| formula | space group | theory | result |
|---|---|---|---|
| Ca2Au4Zn3 | Cmce | r²SCAN | R(450 nm) 68 %; R(550 nm) 72 %; R(633 nm) 75 %; R(650 nm) 75 % |
| LiPb2PaS5 | Cmc2_1, No. 36 | r²SCAN+rVV10 | EFG tensor eigenvalue Vzz for Li 0.105 ×10²¹ V/m²; EFG asymmetry parameter η at the Li site 0.96; Li NQCC (absolute value) 0.102 MHz; maximum lithium nuclear quadrupole resonance (NQR) frequency 0.058 MHz; EFG tensor eigenvalue Vzz for Pa 24.1 ×10²¹ V/m²; EFG asymmetry parameter η at the Pa site 0.47 |